Computed values

- V2CsAsO8 (P-3, trigonal): HSE06 computed bandgap 4.23 eV
- NiMnAs (P63mc, hexagonal): r2SCAN V/N 14.4 A^3/atom
- Na2B3O (I4/mmm, tetragonal): r²SCAN+rVV10 bulk modulus B 109 GPa
- BeTa2O6 (P42/mnm): r2SCAN ρ_calc 8.30 g/cm³, formation energy ΔEcp relative to the most competing phases 181 meV atom⁻¹, E_coh 6.97 eV atom⁻¹
- HfCr2MgN4 (P2/m, monoclinic), transition: Néel: r²SCAN fit to orders paramagnetic Curie temperature θp by total-energy mapping of magnetic orders -797 K
- LuCo4B4 (P42212): r2SCAN (remark: the magnetic order is undecided) maximum atomic magnetic moment μ_max 0.39 μ_B, μ0M 0.00 T, abs(P(EF)) 0.0 %, energy change from FM to the most stable non-FM ordering -3 meV per magnetic atom
- HfCoCsI7 (R3m, rhombohedral): PBE ρ_calc 4.78 g/cm³, formation energy ΔEcp relative to the most competing phases 74 meV atom⁻¹, E_coh 2.89 eV atom⁻¹
- CoRe3Zr2 (R-3m, rhombohedral): r2SCAN ρ_calc 13.33 g/cm³, E_coh 6.82 eV atom⁻¹, total DOS at the Fermi energy 0.677 per eV per atom
- Cr3BC (Cmcm): PBE bulk modulus B 292 GPa
- In3Hg2K3O8 (P-1, triclinic): HSE06 computed bandgap 3.00 eV
- MoTaBa2O6 (P-6m2, hexagonal): r2SCAN formation enthalpy -2.92 eV atom⁻¹
- Al4Be3O9 (Cm, monoclinic): HSE06 computed Eg^dir 8.27 eV
- CoBF7 (Cmm2, orthorhombic): r²SCAN+U ρ_calc 2.58 g/cm³, formation energy ΔEcp relative to the most competing phases 65 meV atom⁻¹
- Mo2InKO8 (R-3, rhombohedral): r2SCAN net magnetization 0.00 Bohr magnetons per atom
- Cu4CaP2 (P42/mnm, tetragonal): HSEsol computed bandgap 0.00 eV
- MnF3 (C2221, orthorhombic), element: Li: r²SCAN+U mean binding energy of lithium atoms occupying interstitial voids 4.49 eV atom⁻¹, average lithium insertion voltage 4.49 V, volume expansion upon Li insertion 8.8 %, energy above competing phases after full Li insertion 10 meV atom⁻¹, mean potential for lithium intercalation 4.49 V
- AcCs2Br5 (Cmcm, orthorhombic): r²SCAN+rVV10 formation enthalpy -2.21 eV atom⁻¹
- MnBO3 (R-3, rhombohedral), double counting: following, kelvin: 600: PBEsol+DMFT at 600 K, paramagnetic (remark: probably too wide) energy gap from paramagnetic DMFT 3.2 eV
- FeLi5N2 (Immm, orthorhombic): r2SCAN maximum atomic magnetic moment μ_max 2.48 μ_B, μ0M 0.40 T, energy change from FM to the most stable non-FM ordering 7.9 meV per magnetic atom
- SbAsTe2I2 (C2/m, monoclinic): HSE06 computed Eg^dir 1.16 eV
- ordered Mg0.5Cd0.5Te (I-42d, tetragonal): r²SCAN+rVV10 ρ_calc 4.79 g/cm³, E_coh 2.81 eV atom⁻¹
- Ni6Mn7Li7Ge7 (R3, rhombohedral): r2SCAN maximum atomic magnetic moment μ_max 3.82 μ_B, μ0M 0.96 T, abs(P(EF)) 66 %, energy change from FM to the most stable non-FM ordering 71 meV per magnetic atom
- SnAu2Na (Cmcm, orthorhombic): r2SCAN net magnetization 0.00 Bohr magnetons per atom
- BaSe11O23 (Pc, monoclinic): r²SCAN+rVV10 computed Eg^dir 3.68 eV